Simulation summary

With optPBE-vdW, we obtain for a Nb substitutional on Zr (Nb_Zr) (11-fold site) in intermetallic Hf2Zr7 (P-62m) (1 in 21) (remark: doubtful: it includes the strain energy of another functional's geometry) a ΔE_sub of 0.43 eV.

With r2SCAN, we obtain for S substituting for As in NiAs-type AlAs (P63/mmc) (5.56% S) (remark: doubtful) a density of states N(E) averaged over approximately EF ± 0.4 eV of 0.104 states/eV per atom.